Computed values

Mg3HfZr2N6 (C2/m) by r2SCAN+D3(BJ)-ATM (remark: doubtful: it includes the strain energy of another functional's geometry) => formation energy per atom -1.67 eV/atom